Calculations on the second transition state in the aqueous oxidation of the Si-C bond of Si(OSiH3)2(OH)-CH3 (a cluster model of a low-k organosilicate) by HO2⁻ (3 further explicit waters, etchant at 1 mol/L, multistep oxidation; at this point: C-O forms, Si-C breaks, O-O breaks and H transfer) with ωB97M-V/SMD//B3LYP-D4 (remark: probably too high, as this functional overestimates saddles with a long O-O bond) yield a Wiberg bond order between the central Si and the leaving C of 0.46, an IAO-derived charge of the silicon center of 1.81 e and an IAO partial charge of the leaving carbon atom of -0.76 e. Calculations on the second transition state in the aqueous cleavage of the Si-C bond of SiF3-CH2CH2SiH3 (a cluster model of SiC or SiCO) by acid hydrolysis with H3O⁺ (3 further explicit waters, etchant at 1 mol/L, associative path; at this point: Si-O forms, Si-C breaks and 2 H transfers) with ωB97M-V/SMD//B3LYP-D4 yield a Wiberg bond order between the central Si and the leaving C of 0.45, an IAO-derived charge of the silicon center of 1.98 e and an IAO partial charge of the leaving carbon atom of -0.69 e. With ωB97M-V/SMD//B3LYP-D4, we obtain for the intermediate in the aqueous cleavage of the Si-C bond of Si(OH)3-CH2Si(OH)3 (a cluster model of SiC or SiCO) by water (3 further explicit waters, in pure water, associative path; at this point: adduct) a Wiberg bond order between the central Si and the leaving C of 0.71, an IAO-derived charge of the silicon center of 1.78 e and an IAO partial charge of the leaving carbon atom of -1.18 e. Calculations on the second transition state in the aqueous cleavage of the Si-C bond of SiF3-CH2SiH3 (a cluster model of SiC or SiCO) by OH⁻ with N(CH3)4⁺ (3 further explicit waters, etchant at 1 mol/L, its parts already together, associative path; at this point: Si-O forms, Si-C breaks and H transfer) with ωB97M-V/SMD//B3LYP-D4 yield a Wiberg bond order between the central Si and the leaving C of 0.32, an IAO-derived charge of the silicon center of 1.94 e, an IAO partial charge of the leaving carbon atom of -1.10 e and a Wiberg bond index of the forming Si–O bond of 0.42.